Simulation summary

A surface Ir atom (bonded to 9 Ir, and to C and Si of the adsorbate; 0.4 Å above the adsorbate-free surface's top heavy atom; one of 2 alike) beside reacted SiMe3(NHSiMe3) (split into C4H13NSi2 (on Ir) and 2 × CH3 (on Ir)) on clean Ir(111) (adsorbed at an areal density of 0.98/nm²) was studied in r2SCAN ΔSCF on r2SCAN+rVV10 geometries (remark: its lab check passed, but had no case like this; other products may be lower), where its Ir 4f7/2 binding energy (referenced to the Fermi level, calibrated to one measured line) equals 60.69 eV, its XPS chemical shift of Ir 4f7/2 from the substrate component equals -0.12 eV, its initial-state part of BE(Ir 4f7/2) − BE(substrate Ir 4f7/2) equals -0.36 eV and its relaxation contribution to the Ir 4f7/2 chemical shift with respect to the substrate peak equals 0.24 eV.